Formula  Case  Theory  Maximum Hirshfeld spin population on a single dimethylamido ligand  Hirshfeld spin population on the formato ligand
gaseous Zr(NMe2)3(O2CH)⁺  doublet, cation of: tris(dimethylamido)(formato)zirconium  ωB97X-D3(BJ)  0.93  0.00